First-principles data

compound & system & method & remark & result \\
\hline
potassium interstitial in amorphous ZrSiO$_4$ & total charge +1, sample mean over the set of cells & r2SCAN meta-GGA & not checked against measurements; a learned potential made the glass & migration energy barrier to a distance of 10 Å, referenced to the lowest site 3.04 eV \\
surface reaction CH$_3$CCHCCH_ads → CH$_3$CCH_ads + CHC_ads on NiSi$_2$(111), Si termination & - & harmonic transition-state theory on rev-vdW-DF2 & this method missed its lab check on barriers & log10 k$_{fwd}$ (s⁻¹) at 200 °C -6.1; log10 k$_{fwd}$ (s⁻¹) at 300 °C -2.6; log10 k$_{fwd}$ (s⁻¹) at 400 °C -0.1; log10 of the reverse rate coefficient in s⁻¹ per surface site at 300 °C, for unit coverages of the reacting species 8.2 \\